First-principles data

LiYPd2As2 [P63/mmc] was studied in DFT-r2SCAN, where its formation energy equals -0.96 eV/atom.

HgS4SnTl2 [I-42m] was studied in DFT-r2SCAN, where its density-of-states mass of the electrons equals 0.56 mₑ, its electron mass in the lightest direction equals 0.38 mₑ, its electron mass in the heaviest direction equals 0.70 mₑ, its electrons' distance to the next band at their edge equals 1.35 eV, its density-of-states mass of the holes equals 0.83 mₑ and its hole mass in the lightest direction equals 0.57 mₑ.

SrPbCl4 [Pmn21] was studied in r²SCAN, of the electrons alone, where its birefringence equals 0.026 and its refractive index equals 1.964.

Au5Ga3Na [C2] was studied in DFT-r2SCAN, where its volume equals 21.4 Å³/atom.

AsBF7Rb [P-1] was studied in DFT-HSE06, where its theoretical least direct gap equals 7.76 eV.

Within r²SCAN+rVV10, La3P2 [Immm] is found to have a volume of 31.7 Å³/atom.

Within DFT-r2SCAN, BaBiClO2 [Cmcm] is found to have a volume of 22.1 Å³/atom.

Within r²SCAN+rVV10, Mg4ReN5 [I4/m] is found to have a hole mass in the heaviest direction of 0.65 mₑ, a holes' distance to the next band at their edge of 0.00 eV, an electrons' least distance to the next band, among the states near their edge of 1.10 eV, a holes' least distance to the next band, among the states near their edge of 0.00 eV and a limited density-of-states mass of the electrons of 0.76 mₑ.